Relaxed structures from a DFT study of interstitial B at the Frank partial of vacancy type in Si (Fd-3m)

They can include metastable forms and reference structures, such as a clean host or a free molecule. Learned potentials proposed many of the starting structures, and made any amorphous part.

The defect in the dipole's cell (BSi616, net moment 1 μB), relaxed in r2SCAN:
617
Lattice="21.269 -20.057 -2.2998 19.0102 20.057 1.6686 0 0 15.3992" pbc="T T T"
Si 29.527 -3.289 -0.652
Si 34.023 -6.033 -0.564
Si 34.016 -3.626 -0.569
Si 36.261 -2.779 -0.596
Si 31.859 -7.068 -0.548
Si 22.999 -13.389 -0.355
Si 23.023 -11.04 -0.364
Si 29.716 -10.608 -0.448
Si 25.25 -10.179 -0.396
Si 25.27 -7.828 -0.402
Si 20.74 -7.29 -0.361
Si 27.456 -6.851 -0.445
Si 20.723 -4.987 -0.361
Si 27.462 -4.496 -0.444
Si 22.921 -4.219 -0.374
Si 18.594 -1.134 -0.38
Si 18.447 -17.27 -0.318
Si 20.719 -16.522 -0.333
Si 20.744 -14.172 -0.331
Si 16.236 -13.258 -0.286
Si 16.227 -10.911 -0.285
Si 18.502 -10.315 -0.324
Si 18.505 -8.003 -0.336
Si 14.018 -6.873 -0.289
Si 14.033 -4.54 -0.329
Si 16.339 -4.167 -0.348
Si 22.728 -1.943 -0.316
Si 24.827 -1.118 -0.253
Si 11.761 -9.701 -0.184
Si 11.728 -7.316 -0.156
Si 24.719 1.151 -0.218
Si 7.356 -6.05 -0.077
Si 26.958 1.47 -0.145
Si 7.389 -3.634 -0.036
Si 9.659 -2.884 -0.043
Si 0.575 0.393 0.032
Si 2.82 -0.383 0.052
Si 7.311 0.437 0.136
Si 9.546 -0.349 0.244
B 29.541 -0.299 1.113
Si 30.688 -3.913 1.322
Si 32.847 -2.813 1.347
Si 13.178 -1.365 1.273
Si 39.711 -0.378 1.319
Si 33.001 -0.339 1.328
Si 37.471 0.403 1.306
Si 30.716 -6.341 1.378
Si 15.456 -1.138 1.426
Si 32.999 3.803 1.406
Si 32.986 6.18 1.43
Si 26.372 -13.264 1.54
Si 26.396 -10.89 1.525
Si 28.578 -9.896 1.484
Si 28.607 -7.511 1.473
Si 24.123 -7.141 1.532
Si 24.123 -4.81 1.54
Si 26.313 -3.863 1.504
Si 30.998 0.899 1.457
Si 15.433 1.127 1.523
Si 30.727 3.239 1.482
Si 28.553 7.381 1.505
Si 28.521 9.761 1.529
Si 21.866 -17.287 1.591
Si 24.123 -16.492 1.578
Si 17.337 -14.103 1.632
Si 24.144 -14.13 1.567
Si 19.61 -13.412 1.602
Si 19.63 -11.074 1.598
Si 21.882 -10.313 1.568
Si 15.121 -10.072 1.65
Si 21.897 -7.98 1.561
Si 15.111 -7.732 1.632
Si 17.401 -7.232 1.593
Si 17.418 -4.936 1.579
Si 19.635 -4.221 1.569
Si 12.963 -3.651 1.595
Si 19.604 -1.917 1.557
Si 26.109 -1.559 1.632
Si 21.747 -1.148 1.611
Si 17.541 1.95 1.594
Si 23.951 4.188 1.646
Si 26.253 4.578 1.642
Si 26.268 6.912 1.616
Si 24.081 10.98 1.62
Si 24.093 13.342 1.631
Si 12.847 -10.613 1.728
Si 27.71 0.211 1.724
Si 21.708 1.152 1.667
Si 23.853 1.916 1.749
Si 17.361 4.228 1.673
Si 12.776 4.417 1.736
Si 19.562 5.005 1.66
Si 19.55 7.312 1.672
Si 14.992 7.807 1.713
Si 21.789 8.038 1.651
Si 15.022 10.167 1.719
Si 21.801 10.357 1.651
Si 17.25 11.044 1.689
Si 17.276 13.397 1.692
Si 19.532 14.186 1.67
Si 19.559 16.537 1.68
Si 21.833 17.29 1.67
Si 8.411 -6.99 1.833
Si 10.656 -6.363 1.794
Si 10.659 -3.946 1.84
Si 12.805 6.794 1.753
Si 10.567 10.586 1.772
Si 3.973 -3.553 1.919
Si 6.244 -2.802 1.906
Si 10.694 3.142 1.933
Si 6.232 3.656 1.939
Si 6.242 6.049 1.912
Si 8.421 7.046 1.878
Si 6.194 -0.39 2.036
Si 3.958 0.406 1.989
Si 3.996 2.798 1.952
Si 10.563 0.678 2.225
Si 29.711 -0.954 2.968
Si 12.604 -0.117 3.139
Si 34.029 -3.638 3.242
Si 36.275 -2.783 3.244
Si 36.381 -0.389 3.242
Si 34.18 0.435 3.224
Si 31.861 -7.068 3.301
Si 34.03 -6.041 3.267
Si 29.544 -3.34 3.312
Si 34.068 2.857 3.31
Si 36.331 3.589 3.29
Si 29.716 -10.607 3.405
Si 27.455 -6.852 3.413
Si 27.447 -4.496 3.428
Si 16.451 -1.898 3.371
Si 14.223 1.583 3.442
Si 29.633 4.112 3.419
Si 29.627 6.491 3.436
Si 31.887 7.065 3.374
Si 18.456 -17.271 3.54
Si 20.724 -16.522 3.522
Si 20.748 -14.172 3.523
Si 23.001 -13.389 3.497
Si 23.024 -11.04 3.489
Si 18.485 -10.335 3.527
Si 25.25 -10.18 3.456
Si 18.499 -8.016 3.515
Si 25.27 -7.828 3.453
Si 20.738 -7.293 3.49
Si 20.731 -4.985 3.489
Si 14.033 -4.54 3.522
Si 16.339 -4.166 3.503
Si 22.934 -4.211 3.474
Si 22.787 -1.927 3.524
Si 18.593 -1.134 3.471
Si 18.548 1.165 3.522
Si 27.349 3.666 3.546
Si 25.179 7.775 3.545
Si 25.173 10.12 3.538
Si 27.444 10.682 3.474
Si 16.193 -13.312 3.564
Si 16.203 -10.949 3.566
Si 14.018 -6.871 3.562
Si 24.908 -1.12 3.563
Si 24.952 1.147 3.645
Si 20.691 1.935 3.578
Si 13.976 3.868 3.636
Si 20.658 4.241 3.58
Si 16.164 4.822 3.608
Si 22.877 4.96 3.573
Si 16.16 7.149 3.629
Si 22.891 7.259 3.572
Si 18.387 7.996 3.602
Si 18.402 10.329 3.608
Si 13.88 10.886 3.65
Si 20.656 11.098 3.582
Si 13.904 13.265 3.645
Si 20.68 13.438 3.589
Si 16.13 14.14 3.62
Si 22.957 14.141 3.565
Si 16.149 16.505 3.619
Si 18.409 17.302 3.608
Si 11.761 -9.699 3.67
Si 11.729 -7.314 3.696
Si 11.669 7.486 3.691
Si 11.705 9.874 3.689
Si 7.355 -6.05 3.775
Si 7.388 -3.633 3.814
Si 9.658 -2.884 3.807
Si 27.266 1.338 3.759
Si 9.562 6.317 3.802
Si 2.821 -0.382 3.904
Si 0.576 0.393 3.887
Si 7.367 2.872 3.868
Si 9.549 3.888 3.852
Si 7.309 0.437 3.986
Si 9.544 -0.349 4.093
Si 30.767 0.339 4.846
Si 13.173 -1.365 5.12
Si 32.998 -0.43 5.069
Si 30.733 -6.372 5.247
Si 30.751 -3.961 5.219
Si 32.912 -2.876 5.177
Si 39.723 -0.38 5.185
Si 37.489 0.4 5.178
Si 30.634 2.919 5.223
Si 32.901 3.669 5.24
Si 28.579 -9.896 5.338
Si 28.611 -7.511 5.331
Si 15.45 -1.137 5.272
Si 32.927 6.091 5.278
Si 21.867 -17.288 5.445
Si 24.124 -16.491 5.431
Si 24.145 -14.129 5.419
Si 26.373 -13.263 5.392
Si 19.622 -11.084 5.447
Si 26.397 -10.889 5.377
Si 21.876 -10.318 5.417
Si 21.892 -7.986 5.412
Si 17.395 -7.239 5.442
Si 24.118 -7.146 5.386
Si 17.417 -4.941 5.426
Si 24.111 -4.818 5.397
Si 19.636 -4.224 5.416
Si 26.298 -3.877 5.38
Si 12.961 -3.651 5.444
Si 19.621 -1.918 5.395
Si 21.769 -1.152 5.444
Si 15.431 1.127 5.37
Si 17.538 1.951 5.438
Si 28.553 7.396 5.376
Si 28.518 9.772 5.393
Si 17.32 -14.122 5.481
Si 19.598 -13.422 5.451
Si 15.109 -10.09 5.499
Si 15.105 -7.745 5.48
Si 26.088 -1.581 5.51
Si 21.751 1.15 5.486
Si 17.361 4.229 5.52
Si 23.964 4.178 5.489
Si 26.27 4.554 5.475
Si 19.562 5.006 5.507
Si 26.275 6.896 5.457
Si 19.549 7.313 5.521
Si 21.788 8.039 5.499
Si 21.8 10.358 5.501
Si 17.249 11.044 5.538
Si 24.081 10.98 5.47
Si 24.092 13.342 5.481
Si 17.276 13.397 5.54
Si 19.532 14.188 5.519
Si 19.56 16.538 5.53
Si 21.833 17.292 5.52
Si 12.835 -10.64 5.575
Si 10.654 -6.363 5.645
Si 23.911 1.9 5.553
Si 12.775 4.419 5.586
Si 12.804 6.795 5.603
Si 14.992 7.808 5.562
Si 15.022 10.168 5.568
Si 10.568 10.587 5.621
Si 8.409 -6.988 5.687
Si 10.657 -3.946 5.69
Si 8.421 7.047 5.729
Si 3.973 -3.551 5.769
Si 6.243 -2.801 5.757
Si 27.725 0.11 5.801
Si 3.956 0.406 5.843
Si 3.996 2.798 5.804
Si 10.694 3.142 5.782
Si 6.232 3.656 5.79
Si 6.242 6.049 5.763
Si 6.193 -0.389 5.888
Si 10.561 0.679 6.074
Si 29.745 -0.69 6.764
Si 12.601 -0.118 6.988
Si 34.078 0.404 7.038
Si 34.036 -6.053 7.125
Si 34.044 -3.655 7.109
Si 29.588 -3.159 7.098
Si 36.278 -2.789 7.096
Si 36.317 -0.393 7.072
Si 36.303 3.571 7.134
Si 31.87 -7.085 7.167
Si 16.452 -1.9 7.212
Si 34.032 2.821 7.151
Si 29.631 3.966 7.206
Si 31.869 7.028 7.219
Si 22.997 -13.387 7.346
Si 23.026 -11.035 7.337
Si 29.717 -10.61 7.257
Si 25.255 -10.166 7.306
Si 25.285 -7.808 7.303
Si 20.73 -7.301 7.34
Si 27.476 -6.808 7.264
Si 20.72 -4.994 7.34
Si 27.505 -4.432 7.276
Si 16.337 -4.169 7.349
Si 22.919 -4.221 7.328
Si 18.594 -1.136 7.305
Si 14.218 1.583 7.286
Si 29.628 6.394 7.255
Si 27.442 10.684 7.331
Si 18.434 -17.277 7.386
Si 20.71 -16.525 7.37
Si 20.741 -14.175 7.371
Si 16.183 -13.322 7.413
Si 16.196 -10.959 7.415
Si 18.478 -10.342 7.376
Si 18.492 -8.024 7.364
Si 14.014 -6.878 7.41
Si 14.031 -4.544 7.369
Si 22.76 -1.94 7.378
Si 24.873 -1.125 7.432
Si 18.563 1.165 7.353
Si 20.711 1.933 7.399
Si 27.328 3.66 7.41
Si 20.66 4.239 7.423
Si 22.879 4.954 7.414
Si 22.893 7.254 7.416
Si 25.182 7.765 7.387
Si 25.173 10.113 7.384
Si 20.655 11.1 7.43
Si 20.679 13.439 7.438
Si 22.956 14.143 7.414
Si 11.757 -9.712 7.516
Si 11.725 -7.324 7.543
Si 24.858 1.142 7.527
Si 13.977 3.867 7.484
Si 16.164 4.823 7.456
Si 16.16 7.149 7.477
Si 11.669 7.486 7.542
Si 18.385 7.997 7.45
Si 11.705 9.875 7.54
Si 18.402 10.33 7.457
Si 13.88 10.889 7.498
Si 13.903 13.268 7.491
Si 16.132 14.137 7.47
Si 16.149 16.501 7.468
Si 18.41 17.3 7.459
Si 7.354 -6.046 7.625
Si 7.387 -3.631 7.665
Si 9.657 -2.883 7.657
Si 0.578 0.392 7.749
Si 27.138 1.361 7.685
Si 7.368 2.872 7.718
Si 9.55 3.887 7.702
Si 9.563 6.317 7.653
Si 2.822 -0.383 7.762
Si 7.311 0.437 7.838
Si 9.546 -0.349 7.945
Si 30.726 0.35 8.808
Si 32.959 -0.43 8.937
Si 30.726 -3.897 9.033
Si 32.904 -2.869 9.03
Si 13.179 -1.365 8.968
Si 39.69 -0.38 9.029
Si 37.437 0.395 9.019
Si 30.719 -6.332 9.078
Si 15.458 -1.137 9.118
Si 30.617 2.896 9.1
Si 32.884 3.652 9.092
Si 32.919 6.074 9.126
Si 26.372 -13.262 9.24
Si 26.398 -10.886 9.225
Si 28.578 -9.889 9.185
Si 28.613 -7.5 9.177
Si 24.118 -7.145 9.233
Si 24.113 -4.818 9.242
Si 26.304 -3.874 9.22
Si 19.593 -1.923 9.24
Si 15.433 1.128 9.208
Si 28.556 7.345 9.205
Si 28.521 9.738 9.231
Si 21.862 -17.288 9.29
Si 24.121 -16.492 9.277
Si 17.315 -14.125 9.33
Si 24.144 -14.129 9.266
Si 19.593 -13.425 9.299
Si 19.62 -11.086 9.296
Si 21.874 -10.319 9.266
Si 15.104 -10.095 9.347
Si 21.891 -7.987 9.26
Si 15.1 -7.75 9.329
Si 17.389 -7.244 9.291
Si 17.408 -4.946 9.275
Si 19.624 -4.229 9.265
Si 12.962 -3.651 9.292
Si 21.733 -1.153 9.288
Si 21.694 1.147 9.343
Si 17.54 1.951 9.27
Si 23.949 4.181 9.342
Si 26.255 4.557 9.333
Si 26.267 6.895 9.308
Si 21.788 8.038 9.343
Si 21.799 10.357 9.348
Si 24.079 10.981 9.314
Si 24.091 13.343 9.329
Si 12.83 -10.646 9.422
Si 26.061 -1.585 9.373
Si 23.837 1.909 9.423
Si 17.361 4.229 9.367
Si 12.778 4.415 9.435
Si 19.562 5.006 9.352
Si 19.549 7.313 9.367
Si 14.993 7.808 9.412
Si 15.023 10.169 9.417
Si 17.25 11.043 9.389
Si 17.277 13.396 9.392
Si 19.533 14.186 9.37
Si 19.558 16.536 9.381
Si 21.833 17.291 9.371
Si 8.411 -6.992 9.53
Si 10.655 -6.364 9.492
Si 10.659 -3.946 9.538
Si 12.807 6.791 9.451
Si 10.572 10.575 9.48
Si 3.972 -3.554 9.62
Si 6.242 -2.802 9.608
Si 10.696 3.14 9.632
Si 6.233 3.655 9.641
Si 6.244 6.048 9.614
Si 8.423 7.045 9.58
Si 6.196 -0.39 9.74
Si 27.688 0.106 9.686
Si 3.959 0.405 9.696
Si 3.998 2.797 9.654
Si 10.569 0.677 9.925
Si 29.702 -0.681 10.705
Si 12.612 -0.116 10.838
Si 36.27 -2.788 10.948
Si 36.285 -0.392 10.936
Si 34.035 0.401 10.912
Si 31.867 -7.081 10.99
Si 34.032 -6.049 10.974
Si 34.036 -3.651 10.962
Si 29.581 -3.158 10.951
Si 34.017 2.819 11.008
Si 36.292 3.568 10.985
Si 29.718 -10.612 11.1
Si 25.285 -7.807 11.15
Si 27.476 -6.806 11.112
Si 27.498 -4.428 11.124
Si 16.448 -1.9 11.065
Si 14.234 1.583 11.137
Si 29.621 3.951 11.08
Si 29.622 6.382 11.11
Si 31.862 7.021 11.065
Si 18.44 -17.272 11.231
Si 20.714 -16.523 11.216
Si 20.745 -14.172 11.217
Si 23 -13.386 11.193
Si 23.028 -11.034 11.185
Si 18.477 -10.343 11.225
Si 25.257 -10.165 11.154
Si 18.489 -8.025 11.212
Si 20.727 -7.304 11.188
Si 20.713 -4.998 11.186
Si 14.03 -4.542 11.219
Si 16.335 -4.168 11.2
Si 22.911 -4.225 11.171
Si 22.714 -1.947 11.22
Si 18.59 -1.135 11.161
Si 18.523 1.164 11.203
Si 20.659 1.938 11.247
Si 25.175 7.78 11.231
Si 25.171 10.122 11.229
Si 27.444 10.677 11.167
Si 16.181 -13.321 11.262
Si 16.194 -10.959 11.264
Si 14.015 -6.875 11.258
Si 24.814 -1.128 11.267
Si 27.313 3.662 11.265
Si 13.979 3.866 11.334
Si 20.652 4.244 11.274
Si 16.166 4.821 11.306
Si 22.871 4.964 11.265
Si 16.161 7.149 11.328
Si 22.887 7.262 11.265
Si 18.388 7.995 11.301
Si 18.402 10.328 11.308
Si 20.656 11.097 11.281
Si 13.908 13.262 11.347
Si 20.679 13.436 11.29
Si 16.133 14.137 11.322
Si 22.956 14.14 11.264
Si 16.15 16.502 11.322
Si 18.408 17.3 11.311
Si 11.758 -9.705 11.362
Si 11.726 -7.319 11.391
Si 24.805 1.138 11.371
Si 11.674 7.476 11.392
Si 11.713 9.86 11.391
Si 13.883 10.884 11.351
Si 7.356 -6.051 11.472
Si 7.389 -3.634 11.513
Si 9.659 -2.885 11.506
Si 27.078 1.367 11.536
Si 9.565 6.312 11.502
Si 2.813 -0.383 11.606
Si 0.563 0.391 11.59
Si 7.37 2.87 11.568
Si 9.552 3.885 11.552
Si 7.315 0.436 11.687
Si 9.55 -0.35 11.794
Si 13.18 -1.364 12.821
Si 32.91 -0.427 12.831
Si 30.639 0.305 12.81
Si 30.73 -6.363 12.912
Si 30.738 -3.95 12.858
Si 32.894 -2.871 12.888
Si 39.689 -0.379 12.876
Si 37.438 0.399 12.865
Si 32.87 3.656 12.947
Si 28.579 -9.898 13.029
Si 28.613 -7.514 13.02
Si 15.459 -1.138 12.973
Si 30.599 2.885 12.992
Si 32.913 6.078 12.976
Si 28.552 7.37 13.045
Si 21.864 -17.287 13.138
Si 24.122 -16.491 13.126
Si 24.143 -14.129 13.115
Si 19.604 -13.417 13.146
Si 26.372 -13.264 13.088
Si 19.626 -11.079 13.143
Si 26.397 -10.89 13.073
Si 21.878 -10.317 13.114
Si 21.89 -7.986 13.107
Si 17.395 -7.237 13.141
Si 24.114 -7.147 13.079
Si 17.412 -4.941 13.125
Si 24.101 -4.822 13.086
Si 19.629 -4.226 13.115
Si 26.283 -3.876 13.061
Si 12.963 -3.65 13.143
Si 19.595 -1.921 13.098
Si 15.436 1.127 13.071
Si 17.544 1.95 13.14
Si 26.262 6.923 13.149
Si 28.52 9.754 13.075
Si 17.328 -14.109 13.177
Si 15.113 -10.082 13.196
Si 15.105 -7.74 13.178
Si 25.982 -1.594 13.204
Si 21.735 -1.15 13.15
Si 21.643 1.15 13.182
Si 23.769 1.925 13.244
Si 17.361 4.228 13.22
Si 23.945 4.193 13.191
Si 26.248 4.594 13.17
Si 19.561 5.005 13.207
Si 19.55 7.312 13.221
Si 21.789 8.038 13.198
Si 21.8 10.357 13.2
Si 17.25 11.043 13.24
Si 24.081 10.979 13.167
Si 24.092 13.341 13.18
Si 17.275 13.397 13.244
Si 19.531 14.186 13.221
Si 19.556 16.537 13.233
Si 21.831 17.29 13.221
Si 12.837 -10.627 13.27
Si 10.656 -6.363 13.342
Si 12.779 4.414 13.287
Si 12.808 6.79 13.305
Si 14.994 7.808 13.264
Si 15.022 10.169 13.273
Si 10.571 10.577 13.314
Si 8.411 -6.991 13.381
Si 10.66 -3.946 13.389
Si 8.422 7.044 13.426
Si 3.974 -3.554 13.468
Si 6.244 -2.803 13.455
Si 27.597 0.082 13.492
Si 3.959 0.405 13.538
Si 3.996 2.797 13.501
Si 10.697 3.14 13.483
Si 6.232 3.655 13.488
Si 6.243 6.048 13.461
Si 6.196 -0.391 13.585
Si 10.567 0.677 13.775
Si 29.479 -0.892 14.589
Si 12.608 -0.118 14.69
Si 36.299 -0.384 14.787
Si 34.058 0.435 14.761
Si 36.311 3.583 14.832
Si 16.452 -1.898 14.92
Si 34.037 2.857 14.853
Si 29.623 4.025 14.921
Si 31.874 7.046 14.914
Si 14.227 1.582 14.992
Si 29.622 6.433 14.951
Si 27.444 10.681 15.018
Si 18.546 1.166 15.073
Si 20.689 1.935 15.129
Si 27.311 3.733 15.1
Si 20.654 4.241 15.129
Si 22.871 4.961 15.121
Si 22.89 7.26 15.12
Si 25.179 7.775 15.091
Si 25.172 10.119 15.085
Si 20.657 11.097 15.132
Si 20.68 13.437 15.139
Si 22.957 14.14 15.114
Si 13.979 3.865 15.187
Si 16.166 4.82 15.158
Si 16.162 7.147 15.179
Si 11.67 7.486 15.241
Si 18.388 7.995 15.152
Si 11.705 9.875 15.239
Si 18.403 10.328 15.159
Si 13.878 10.892 15.204
Si 13.898 13.274 15.203
Si 16.127 14.141 15.173
Si 16.14 16.505 15.176
Si 18.402 17.301 15.162
Si 7.368 2.871 15.416
Si 9.55 3.887 15.401
Si 9.563 6.316 15.351
